DFT results

tetratantalum hafnium pentacarbide (I4/m) by r2SCAN meta-GGA => density 14.10 g/cm³, energy above competing phases 3 meV/atom, cohesive energy 8.41 eV/atom, states at Fermi level 0.28 per eV per atom
Gd2 O5 Rb3 (Pm) by r2SCAN meta-GGA => density 5.89 g/cm³, energy above competing phases 27 meV/atom, cohesive energy 4.94 eV/atom
ordered W<sub>0.5</sub>Mo<sub>0.5</sub>Re (P4/mmm) by DFT (PBE) => density 17.46 g/cm³, cohesive energy 7.50 eV/atom, states at Fermi level 0.95 per eV per atom
Cs1 Fe1 O1 (I4/mmm) by r2SCAN+U => density 4.26 g/cm³
potassium hexahydridosilicate (Fm-3m) by DFT (PBE) => density 1.54 g/cm³, energy above competing phases -55 meV/atom, cohesive energy 2.39 eV/atom
As1 O10 V3 (Pc) by r2SCAN+U => density 3.57 g/cm³, energy above competing phases 10 meV/atom
CrWN2 (Cmcm) by r2SCAN meta-GGA => density 10.76 g/cm³, energy above competing phases 48 meV/atom, cohesive energy 5.88 eV/atom, states at Fermi level 0.10 per eV per atom
Ag1 As1 Sr1 (P6<sub>3</sub>/mmc) by r2SCAN+rVV10 => density 6.12 g/cm³, energy above competing phases -58 meV/atom, cohesive energy 3.65 eV/atom
MoSiO5 (Cc) by r2SCAN meta-GGA => density 3.78 g/cm³, energy above competing phases 65 meV/atom, cohesive energy 5.91 eV/atom
La2 O6 Ti1 V1 (P2<sub>1</sub>/c) by r2SCAN+U => density 6.32 g/cm³, energy above competing phases -33 meV/atom
TiMnP (Pnma) by r2SCAN meta-GGA => density 5.73 g/cm³, energy above competing phases -91 meV/atom, cohesive energy 4.83 eV/atom, states at Fermi level 0.21 per eV per atom
F4 Ni1 Rb1 (P4/mbm) by r2SCAN+U => density 4.33 g/cm³, energy above competing phases 52 meV/atom